ordered Sr0.5Ca0.5Pd4Sn2 (I422, tetragonal); HSE06 (remark: doubtful: it includes the strain energy of another functional's geometry); formation energy per atom: -0.82 eV/atom
Mo4AuGeC2 (P-6m2, hexagonal), uniaxially strained by -2.4% along [11-20], zero transverse strain; r2SCAN; near-Fermi-level density of states (DOS, window half-width ≈ 0.2 eV): 0.528 states/eV per atom; E_strained − E_unstrained: 8.553 meV atom⁻¹; uniaxial tensile stress (negative in compression): -8.668 GPa
PdNi2Cu2In (P3m1, trigonal); PBEsol; formation energy per atom: -0.06 eV/atom
C6H8B2O4 (P-1, triclinic), biaxial ε_∥ = +1.2%, (010) plane; N12-SX; conduction-band effective mass: 1.69 mₑ